Σ83 (992)[1-10] symmetric tilt grain boundary in bcc Mo; r²SCAN; minimum Mo-Mo internuclear distance 2.39 Å